The reaction GaCl3(g) → GaCl2* + Cl* (dissociative adsorption; GaCl2 goes to the Ge atom and Cl to the Si atom) at neighbouring atoms of two dimers in one row (bare Si and bare Ge) on hydrogen-passivated (2×1) reconstruction of the silicon (001) surface, outside the reaction site (surface cell area 2.36 nm²) was studied in r2SCAN+rVV10, where its interatomic distance of the newly created Ga-Ge bond in the reaction product equals 2.41 Å and its interatomic distance of the newly created Cl-Si bond in the reaction product equals 2.12 Å.